Computed values

formula	space group	method	remark	ΔE$_{mix}$ vs. Fm$\bar{3}$m Ba$_2$HfNbO$_6$ and Fm$\bar{3}$m Pb$_2$HfNbO$_6$ [meV per atom]
BaPbHfNbO$_6$	F$\bar{4}$3m	r²SCAN	doubtful: the cell and its end members may not have kept one structure	1.679